Calculated properties

formula, symmetry, system, functional, remark, E_surf [J/m^2]
Cd2HgSe2Te, Cm, "(010) surface, 8.8 Å film", hybrid DFT (HSE06), -, 0.21
WMoC, P-3m1, "(10-10) surface, 7.9 Å film", hybrid DFT (HSE06), doubtful: it includes the strain energy of another functional's geometry, 3.31
Ti4TaRu3Cu2, R3m, "(11-20) surface, 6.5 Å film", hybrid DFT (HSE06), doubtful: it includes the strain energy of another functional's geometry, 2.26
GaAl3AsSb3, P3m1, "(11-20) surface, 8.5 Å film", DFT-LDA, doubtful: it includes the strain energy of another functional's geometry, 0.59
YAuSi, P-6m2, "(11-20) surface, 8.5 Å film", DFT-LDA, doubtful: it includes the strain energy of another functional's geometry, 1.64
Y4PtZn2Al, R-3m, "(11-20) surface, 9.9 Å film", hybrid DFT (HSE06), doubtful: it includes the strain energy of another functional's geometry, 1.11
perovskite cadmium metastannate, -, "(001)-oriented surface, d_slab = 11.0 Å", DFT (PBEsol), -, 1.23
IrRhGe4, I41/amd, "(010) surface, 8.3 Å film", DFT (PBEsol), -, 1.20